Simulation summary

## rutile TiO2 with 1 Ti replaced by Be and 1 by W in a supercell of 16 formula units, most stable of the configurations tested, unstressed, P1 space group
r2SCAN+rVV10 results
remark: not checked against measurements; the rutile cell is partly reconstructed; the rutile cell can't hold a distortion that may lower it
VBM O fraction: 0.97
Ti weight at the conduction band minimum (CBM): 0.95
O weight at the conduction band minimum (CBM): 0.05

## Ruddlesden-Popper Sr5Ti4O13 with 1 Ti replaced by Hf per 2 formula units, zero-stress equilibrium geometry, C2 symmetry
r2SCAN+rVV10 results
remark: not checked against measurements
VBM O fraction: 0.98
Ti weight at the conduction band minimum (CBM): 0.95

## perovskite BaTiO3 with 1 La_Ba and 1 Na_Ba substitutions in 8 formula units, lowest-energy arrangement identified, zero stress, space group Cm (No. 8)
r2SCAN+rVV10 results
remark: not checked against measurements
VBM O fraction: 0.99
Ti weight at the conduction band minimum (CBM): 0.93
O weight at the conduction band minimum (CBM): 0.06

## anatase TiO2 co-doped with 1 Zn and 1 W on Ti sites per 16 formula units, lowest-energy config. found, stress = 0, s.g. Pmm2
r2SCAN+rVV10 results
remark: not checked against measurements
VBM O fraction: 0.72
VBM Zn fraction: 0.20
VBM Ti fraction: 0.08
Ti weight at the conduction band minimum (CBM): 0.97